First-principles data

r2SCAN meta-GGA run on YSc4Mg intermetallic (P4/mmm) finished: absorptive part of the interband relative permittivity at 3 eV = 8.0, absorptive part of the interband relative permittivity at 5 eV = 4.7
r2SCAN meta-GGA run on strontium gallium silicide Sr5Ga5Si (P-6m2) finished: absorptive part of the interband relative permittivity at 0.5 eV = 17, absorptive part of the interband relative permittivity at 0.75 eV = 16, absorptive part of the interband relative permittivity at 1 eV = 18, absorptive part of the interband relative permittivity at 1.25 eV = 27, absorptive part of the interband relative permittivity at 1.5 eV = 31, absorptive part of the interband relative permittivity at 2 eV = 21
r2SCAN meta-GGA run on SrHfTaIr2 intermetallic (I-4m2) finished: absorptive part of the interband relative permittivity at 3 eV = 10, absorptive part of the interband relative permittivity at 5 eV = 9.7
r2SCAN meta-GGA run on Sc4RhPd2In intermetallic (R-3m) finished: absorptive part of the interband relative permittivity at 3 eV = 8.4, absorptive part of the interband relative permittivity at 5 eV = 11
r2SCAN meta-GGA run on CoAl2 intermetallic (I4/mmm) finished: absorptive part of the interband relative permittivity at 3 eV = 23, absorptive part of the interband relative permittivity at 5 eV = 16
r2SCAN meta-GGA run on ScCuIn2 intermetallic (Cmcm) finished: absorptive part of the interband relative permittivity at 3 eV = 22, absorptive part of the interband relative permittivity at 5 eV = 7.7
r2SCAN meta-GGA run on ZrNiCd intermetallic (Cmcm) finished: absorptive part of the interband relative permittivity at 0.5 eV = 45, absorptive part of the interband relative permittivity at 0.75 eV = 38, absorptive part of the interband relative permittivity at 1 eV = 32, absorptive part of the interband relative permittivity at 1.25 eV = 29, absorptive part of the interband relative permittivity at 1.5 eV = 27, absorptive part of the interband relative permittivity at 2 eV = 28
r2SCAN meta-GGA run on AgGa8Al2 intermetallic (P4/mmm) finished: absorptive part of the interband relative permittivity at 3 eV = 7.1, absorptive part of the interband relative permittivity at 5 eV = 1.4
r2SCAN meta-GGA run on Nd2Mn3Cu9P7 (P-6) finished: absorptive part of the interband relative permittivity at 0.5 eV = 16, absorptive part of the interband relative permittivity at 0.75 eV = 13, absorptive part of the interband relative permittivity at 1 eV = 17, absorptive part of the interband relative permittivity at 1.25 eV = 21, absorptive part of the interband relative permittivity at 1.5 eV = 24, absorptive part of the interband relative permittivity at 2 eV = 21
r2SCAN meta-GGA run on ZrRuIn5 intermetallic (P4/mmm) finished: absorptive part of the interband relative permittivity at 3 eV = 18, absorptive part of the interband relative permittivity at 5 eV = 11
r2SCAN meta-GGA run on Rh5Pt intermetallic (P4/mmm) finished: absorptive part of the interband relative permittivity at 0.5 eV = 125, absorptive part of the interband relative permittivity at 0.75 eV = 73, absorptive part of the interband relative permittivity at 1 eV = 60, absorptive part of the interband relative permittivity at 1.25 eV = 51, absorptive part of the interband relative permittivity at 1.5 eV = 43, absorptive part of the interband relative permittivity at 2 eV = 29
r2SCAN meta-GGA run on CrRh8 intermetallic (I4/mmm) finished: absorptive part of the interband relative permittivity at 0.5 eV = 145, absorptive part of the interband relative permittivity at 0.75 eV = 95, absorptive part of the interband relative permittivity at 1 eV = 65, absorptive part of the interband relative permittivity at 1.25 eV = 55, absorptive part of the interband relative permittivity at 1.5 eV = 49, absorptive part of the interband relative permittivity at 2 eV = 30
r2SCAN meta-GGA run on SrAgAu2Al2 (P-3m1) finished: absorptive part of the interband relative permittivity at 0.5 eV = 91, absorptive part of the interband relative permittivity at 0.75 eV = 34, absorptive part of the interband relative permittivity at 1 eV = 23, absorptive part of the interband relative permittivity at 1.25 eV = 20, absorptive part of the interband relative permittivity at 1.5 eV = 14, absorptive part of the interband relative permittivity at 2 eV = 11
r2SCAN meta-GGA run on ruthenium hafnium silicide Ru2HfSi (Cmcm) finished: absorptive part of the interband relative permittivity at 3 eV = 20, absorptive part of the interband relative permittivity at 5 eV = 12
r2SCAN meta-GGA run on Sc2MgIn5 (Amm2) finished: absorptive part of the interband relative permittivity at 0.5 eV = 57, absorptive part of the interband relative permittivity at 0.75 eV = 60, absorptive part of the interband relative permittivity at 1 eV = 60, absorptive part of the interband relative permittivity at 1.25 eV = 47, absorptive part of the interband relative permittivity at 1.5 eV = 35, absorptive part of the interband relative permittivity at 2 eV = 27
r2SCAN meta-GGA run on Rh8PdPt2 intermetallic (C2/m) finished: absorptive part of the interband relative permittivity at 0.5 eV = 187, absorptive part of the interband relative permittivity at 0.75 eV = 88, absorptive part of the interband relative permittivity at 1 eV = 64, absorptive part of the interband relative permittivity at 1.25 eV = 50, absorptive part of the interband relative permittivity at 1.5 eV = 42, absorptive part of the interband relative permittivity at 2 eV = 27
r2SCAN meta-GGA run on strontium aluminum silicide SrAlSi (P63/mmc) finished: absorptive part of the interband relative permittivity at 3 eV = 12, absorptive part of the interband relative permittivity at 5 eV = 6.4
r2SCAN meta-GGA run on Sr2ZnGe3 (P63/mmc) finished: absorptive part of the interband relative permittivity at 0.5 eV = 13, absorptive part of the interband relative permittivity at 0.75 eV = 6.8, absorptive part of the interband relative permittivity at 1 eV = 5.7, absorptive part of the interband relative permittivity at 1.25 eV = 6.9, absorptive part of the interband relative permittivity at 1.5 eV = 18, absorptive part of the interband relative permittivity at 2 eV = 20
r2SCAN+rVV10 run on lanthanum bismuth bromide La7BiBr12 (R-3m) finished: absorptive part of the interband relative permittivity at 0.5 eV = 9.8, absorptive part of the interband relative permittivity at 0.75 eV = 8.5, absorptive part of the interband relative permittivity at 1 eV = 10, absorptive part of the interband relative permittivity at 1.25 eV = 5.3, absorptive part of the interband relative permittivity at 1.5 eV = 3.2, absorptive part of the interband relative permittivity at 2 eV = 2.4
r2SCAN meta-GGA run on Sr2CaMg6 intermetallic (P6/mmm) finished: absorptive part of the interband relative permittivity at 3 eV = 4.4, absorptive part of the interband relative permittivity at 5 eV = 1.9
r2SCAN+rVV10 run on europium technetium oxide EuTc2O8 (P-3m1) finished: absorptive part of the interband relative permittivity at 0.5 eV = 11, absorptive part of the interband relative permittivity at 0.75 eV = 8.6, absorptive part of the interband relative permittivity at 1 eV = 3.3, absorptive part of the interband relative permittivity at 1.25 eV = 0.87, absorptive part of the interband relative permittivity at 1.5 eV = 0.00, absorptive part of the interband relative permittivity at 2 eV = 0.12
r2SCAN meta-GGA run on SrRh2PdGa4 (R-3m) finished: absorptive part of the interband relative permittivity at 3 eV = 7.4, absorptive part of the interband relative permittivity at 5 eV = 5.6
r2SCAN meta-GGA run on yttrium rhodium germanide YRh2Ge (I4/mmm) finished: absorptive part of the interband relative permittivity at 0.5 eV = 18, absorptive part of the interband relative permittivity at 0.75 eV = 15, absorptive part of the interband relative permittivity at 1 eV = 15, absorptive part of the interband relative permittivity at 1.25 eV = 18, absorptive part of the interband relative permittivity at 1.5 eV = 19, absorptive part of the interband relative permittivity at 2 eV = 21
r2SCAN meta-GGA run on lithium silver germanide Li3Ag2Ge3 (Pn-3m) finished: absorptive part of the interband relative permittivity at 3 eV = 6.2, absorptive part of the interband relative permittivity at 5 eV = 6.6